Calculated properties

Task: estimate the scalar-relativistic r2SCAN result for a neutral He atom interacting with a neutral Br atom in vacuum (screened-to-unscreened ratio of the internuclear potential, for the lowest state found) (remark: not checked against measurements).
Answer: φ(r = 0.3 Å) 0.177, φ(r = 0.35 Å) 0.146, φ(r = 0.4 Å) 0.123, φ(r = 0.45 Å) 0.104, φ(r = 0.5 Å) 0.0881 and φ(r = 0.6 Å) 0.0619

Q: What does scalar-relativistic r2SCAN give for a neutral V atom interacting with a neutral Kr atom in vacuum (lowest-energy electronic solution found)?
A: The energy gap between the two lowest electronic configurations found at 1.4 Å is 0.13 eV, the energy gap between the two lowest electronic configurations found at 1.5 Å is 0.23 eV, the energy gap between the two lowest electronic configurations found at 1.6 Å is 0.25 eV, the energy gap between the two lowest electronic configurations found at 1.8 Å is 0.36 eV, the energy gap between the two lowest electronic configurations found at 2 Å is 0.47 eV and the energy gap between the two lowest electronic configurations found at 2.2 Å is 0.44 eV.

Task: estimate the ωB97M-V//PBE0-D3(BJ) result for the gas-phase reaction Ru(dmpd)2 → Ru(dmpd) + dmpd (dmpd: 2,4-dimethylpentadienyl) (remark: not checked against measurements; unsure, as CCSD(T) disagrees).
Answer: 298 K enthalpy of reaction 453.6 kJ/mol

Q: What does ωB97M-V//ωB97X-D3(BJ) give for gas-phase ligand exchange between TiCl4 and Al(C2H5)3 to form Ti(C2H5)Cl3 and Al(C2H5)2Cl?
A: The κ_Eckart (highest TS, 100 °C) is 1, the κ_Eckart (highest TS, 200 °C) is 1, the κ_Eckart (highest TS, 300 °C) is 1 and the κ_Eckart (highest TS, 400 °C) is 1.